Simulation summary

With r2SCAN, we obtain for Zn3BaRb2F12 (space group #166) a magnetic moment per atom of 0.11 μB per atom.